Simulation summary

Task: estimate the PBEsol result for Ag₂Pt₅Zr (space group No. 139).
Answer: density of states within about 0.2 eV of the Fermi energy 0.625 states/eV per atom, G_VRH 76.49 GPa, VRH-averaged elastic modulus E 204.5 GPa, C11 290.4 GPa, C12 169.2 GPa and C13 174.8 GPa

Q: What does PBEsol give for WV₂ZrN₂ (space group No. 119)?
A: The density of states within about 0.4 eV of the Fermi energy is 0.498 states/eV per atom, the highest Γ-point phonon frequency of the simulation cell is 623.1 cm^-1 and the total energy with respect to the P4mm-ordered phase is -86.21 meV per atom.

Q: What does r2SCAN give for Al₄GaAs₅ (space group No. 119) (+2% [110] uniaxial strain)?
A: The hole conductivity effective mass (directional harmonic mean) is 0.244 mₑ, the elastic strain energy is 2.369 meV per atom and the uniaxial normal stress (compression negative) is 1.714 GPa.

Q: What does r2SCAN give for lithium thioantimonite (space group No. 148) (biaxial ε∥ = -2%, (0001) plane)?
A: The electron effective mass is 0.75 mₑ.